Compound, Space group, Theory, Formation energy [eV atom⁻¹]
La3CTe2, "C2/c, monoclinic", r2SCAN+rVV10, -1.3
Ta2Co3Ni2, "C2/m, monoclinic", DFT (r2SCAN), -0.1
NaPbMnO4, "Imma, orthorhombic", r2SCAN+U, -1.6
Al2CrS4, "P-1, triclinic", DFT (r2SCAN), -1.1
La3Ni2Sn4, "C2/m, monoclinic", DFT (r2SCAN), -0.7
Cs3CuTeS9, Cmce, r2SCAN+rVV10, -0.6
Ti3VRh2, P4/mmm, DFT (r2SCAN), -0.6
Pd3Ge, Immm, DFT (r2SCAN), -0.4
La7BCl12, R-3, r2SCAN+rVV10, -2.3
TlAgZrCl6, "P-31c, trigonal", r2SCAN+rVV10, -1.6
MgPdGa3, "P21/c, monoclinic", DFT (r2SCAN), -0.3
KNaAg2I4, "I222, orthorhombic", r2SCAN+rVV10, -0.9
AgAu4Zn4, "I4/m, tetragonal", DFT (r2SCAN), -0.1
RbHgPd2F8, "P-1, triclinic", DFT (r2SCAN), -1.7
CsPbErBr6, "P312, trigonal", r2SCAN+rVV10, -1.7
CaPu2Te4, "I-42d, tetragonal", r2SCAN+rVV10, -1.5